Simulation summary

Task: estimate the GGA-PBEsol result for SnGeSeTe (R3m).
Answer: theoretical smallest direct gap 0.222 eV

Task: estimate the MS-PBEl result for a tetragonal MoNiCu2(110) slab (P4mm) (d_slab = 5.5 Å).
Answer: work function 4.33 eV

Task: estimate the GGA-PBEsol result for a substitutional Ti impurity at the vanadium site (site 3 of 3) in trigonal VWN2 (P3m1) (1 out of 12).
Answer: density of states within about 0.4 eV of the Fermi level 0.393 states/eV per atom

Q: What does PBEsol+DMFT give for tetragonal ScTiGe (P4/nmm)?
A: The largest lasting moment of a d shell in the paramagnet is 0.298 μB, the largest instantaneous moment of a d shell is 1.663 μB and the mass enhancement of the quasiparticles is 1.214.

Task: estimate the r²SCAN result for NbV3B4 (Cm).
Answer: theoretical band gap 0.00 eV

Q: What does LDA give for cubic Ta3Al2C (P4132) (remark: doubtful: it includes the strain energy of another functional's geometry)?
A: The energy of formation is -0.47 eV/atom.

Q: What does HSE give for a substitutional Pd impurity at the Ir site in trigonal Y3Ir2AgIn3 (P31m) (1 out of 6)?
A: The density of states within about 0.4 eV of the Fermi level is 0.460 states/eV per atom.

Q: What does HSE give for the (010) surface of BaScAuSe3 (P21/m) (4.1 Å film)?
A: The theoretical band gap is 2.61 eV.